When FePS3 (space group C2/m) is calculated with PBE+D3 (remark: D3 may have made this false; the highest polar mode's), the zone-centre transverse optical phonon frequency is 557 cm-1.
We ran vdW-DF-cx on rock-salt YbS and found that its zone-centre transverse optical phonon frequency is 240 cm-1. Measurements on YbS (Fm-3m) find a zone-centre TO phonon of 199 cm⁻¹ (IR).